Calculated properties

| formula | symmetry | system | method | remark | result |
|---|---|---|---|---|---|
| bare Ta(110) surface | - | C atom (in C2H5; bonded to 2 H and C, and to 3 Ta of the surface) of reacted ZnEt2 (split into C2H5Zn (on Ta) and C2H5 (on Ta)), adsorption density 0.81 nm⁻² | RPBE ΔSCF on r2SCAN+rVV10 geometries | not checked against measurements; other products may be lower | core-level C 1s binding-energy shift (relative to C bonded to 2 H, C and Zn in gaseous ZnEt2, after adding the adsorbate-free surface's work function) -0.19 eV |
| rutile GeO2:Ta (P42/mnm) with Ta_Ge on 2.08% of Ge sites, 7.5×10²⁰ cm⁻³ | - | regularly spaced neutral dopants, constrained to the pristine r2SCAN cell, no SO coupling | r2SCAN | the same calculation in HSE06 missed its lab check; dopant states pin the Fermi level, so the carrier count is an estimate | calculated change in the band gap on doping (between the host-like band edges) 0.105 eV |
| theta-Al2O3 | - | vacancy–gallium defect pair (VAl–GaAl), charge -2, spin 1/2, on the Al site with 4 O at a mean 1.77 Å and the Al site with 4 O at a mean 1.77 Å, about C1 symmetry, nucleus: Al with 6 O at 1.84 to 2.05 Å, 1.89 Å from the atom with the most spin | r2SCAN on HSE06 geometries | the isotropic part lacks core polarization | isotropic ²⁷Al hyperfine coupling a -25.1 MHz; axial ²⁷Al hyperfine coupling b (A∥ = a + 2b) 1.03 MHz |
| hydroxylated α-cristobalite SiO2(101) (single silanols, 4.9 OH/nm²) | - | band of the O-H stretch of OH bonded to Hf and Zr (one mode per cell) at the reacting site after the step Zr-O-H* + HfCl4 → Zr-O-HfCl3* + HCl (earlier: ZrCl4 binds at O-H and loses Cl as HCl, then H2O replaces the grafted group's Cl with OH, releasing HCl (three times)), 1.6 nm² supercell | PBEsol | the product may have lower forms | mean length of the stretching bonds 0.974 Å |
| bare bixbyite Y2O3(111) | - | recoil ejection of O from the surface, outermost O atom with 3 O-Y bonds to the surface, 10.19 eV recoil along the outward surface normal, 1.94 nm² cell, 0 K, single trajectory | r2SCAN molecular dynamics | - | kinetic energy of the O along the normal (at 55.73 fs) 1.37 eV; kinetic energy of the O along the normal (at 69.08 fs) 1.20 eV |
| the aqueous oxidation of the Ge-Ge bond of GeH(GeH3)(SiH3)-GeH3 (a cluster model of SiGe) by H2O2 | - | 3 further explicit waters, etchant at 1 mol/L, one-step oxidation | LC-ωPBE-D3(BJ)/SMD//B3LYP-D4 | this method missed its lab check; the change with temperature is unreliable; ωB97M-V's barriers for Ge and SiGe are far above those from measured etch rates | log10 of the Eyring rate per bond in s⁻¹ (80 °C, 1 mol/L of etchant) -17.9 |
| clean copper (110) surface | - | ordered monolayer of the carboxylic acid C5H10O2 (R-COOH → RCOO* + ½ H2, R = butyl), molecular coverage 3.72 nm⁻², 1 per periodic cell | BEEF-vdW on rev-vdW-DF2 geometries | not checked against measurements; a thicker slab binds a little more weakly | reaction energy per molecule (from the uncoated surface and the gas, negative if favourable) -1.18 eV |
| Mo | Im-3m | substitutional Ga on the Mo site at the 1/2⟨111⟩ 71° mixed dislocation, dislocation with b = 1/2⟨111⟩ lying along ⟨111⟩ in the (110) slip plane, defect–image distance 8.1 Å along the line | PBEsol | - | distance from Ga to its nearest atom (at the core) 2.49 Å; Löwdin charge of Ga (at the core) -0.84 e; distance of its best site from the core's centre 1.3 Å; excess Voronoi volume of its best site in the clean core -3.4 % |